Computed values

We ran r2SCAN+SOC on BaAg₂SnSe₂S₂ (C2, No. 5) and found that its valence-band spin-splitting energy is 0.00 meV, its spin-orbit-induced spin splitting in the conduction band is 0.00 meV and its spin-splitting parameter α of the conduction band is 0.09 eV Å.

When Ba₂In₂Sb₂P (P-1, No. 2) is calculated with r2SCAN+rVV10, the E_f is -0.8 eV per atom.

When Ca₂Cu₃InGe₄ (P-4m2, No. 115) is calculated with DFT (r2SCAN), the incompressibility is 79 GPa.

We ran r2SCAN+U+rVV10 on TlMnCl₄ (Cccm, No. 66) and found that its Mn–Cl nearest-neighbor distance is 2.27 Å and its Tl–Cl nearest-neighbor distance is 3.17 Å.

When WMo5 (C2/m) is calculated with DFT (r2SCAN), the ε_2^inter(3 eV) is 24 and the ε_2^inter(5 eV) is 24.

We ran r2SCAN+rVV10 on RbAgYBr₆ (C2, No. 5) and found that its E_hull is 63 meV atom⁻¹, its atomization energy per atom is 3.38 eV per atom and its crystallographic density D_x is 3.94 g/cm^3.

When Ra₂SmReO₆ (Fm-3m, No. 225) is calculated with DFT (r2SCAN), the M_tot (excl. 4f) is 0.00 μB per formula unit.

When Ba₄Ti₃O₁₀ (Fmm2, No. 42) is calculated with DFT (r2SCAN), the average volume of barium atoms by Bader partitioning is 21.8 Å3, the average volume of titanium atoms by Bader partitioning is 7.0 Å3 and the average volume of oxygen atoms by Bader partitioning is 12.9 Å3.